Calculated properties

When Pb5SO8 (P21/c) (+1% biaxial strain in the (001) plane) is calculated with r2SCAN, the E_strained − E_unstrained is 0.523 meV atom⁻¹ and the mean biaxial stress (tension positive) is 0.560 GPa.
We ran LDA on InGa3P2As2 (Cm) and found that its formation enthalpy is -0.3 eV per atom.
We ran PBEsol on NaCdI3 (R-3) (remark: without LO-TO splitting) and found that its highest optical phonon frequency at Γ is 140 cm-1.
When Hf3Cr5 (Cmmm, orthorhombic) is calculated with PET-OMat-S (machine-learned potential), the K_0 is 109 GPa.